First-principles data

compound  space group  method  result
C6H4ClOTl  I-4  r2SCAN+rVV10  elastic constant C16 -1.3 GPa
NiPt5  C2/m  DFT-r2SCAN  elastic constant C46 -21.9 GPa